{"formula": "N on O's site in amorphous InGaZnO4 of low density (5.24 g/cm³)", "case": "at an O site originally bonded to Zn at 2.00 Å, In at 2.04 Å, In at 2.05 Å", "xc": "r2SCAN", "remark": "a learned potential made the glass; not checked against measurements, and a related check on crystals missed; a single hole may be bound too weakly; one site in one model", "E_CBM - E(0/1+) [eV]": 0.54, "E_CBM - E(1-/0) [eV]": 0.50, "E(0/1+) - E_VBM [eV]": 0.73, "E(1-/0) - E_VBM [eV]": 0.77}
{"formula": "cadmium-doped HfO₂, monoclinic P21/c polymorph, 3.12% cation-site substitution, 1.56% of O sites vacant as compensation", "case": "stress-free, one quasi-random Hf31CdO63 cell", "xc": "PBEsol", "remark": "not checked against measurements", "average ion-clamped dielectric constant ε∞": 4.92}